First-principles data

formula  system  theory  remark  thermochemical threshold at 0 K [eV]
gas-phase ion-pair formation e⁻ + Ru(acac) → Ru⁺ + acac⁻ + e⁻  acac: acetylacetonato  ωB97M-V//ωB97X-D3(BJ)  not checked against measurements; a ground state's spin is unsure; an atom's spin-orbit lowering may be too small  7.63
the gas-phase ion-pair formation e⁻ + Hf(NMe2)(OH)2 → Hf(OH)2⁺ + NMe2⁻ + e⁻  -  ωB97M-V//ωB97X-D3(BJ)  not checked against measurements  9.84
the gas-phase dissociative electron attachment e⁻ + PbI4 → PbI3⁻ + I  -  PBE0-D3(BJ)//ωB97X-D3(BJ)  not checked against measurements  -2.61
gas-phase dissociative ionization e⁻ + WCp(CO)(NO) → WCp(NO)⁺ + CO + 2 e⁻  -  ωB97M-V//ωB97X-D3(BJ)  not checked against measurements; far from the other functionals; the double hybrid and the other functionals disagree; a ground state's spin is unsure; spin-contaminated  8.80